HSE06 predicts that a Si vacancy with added 4 H near the interface of nitrided SiO2 on 4H-SiC(11-20) (d = 2.2 Å into 4H-SiC from interface 1) (remark: one site in one model) has a net spin moment (charge state +1) of 1 μB and a largest Hirshfeld spin of one atom, on C (charge state +1) of 0.56 μB.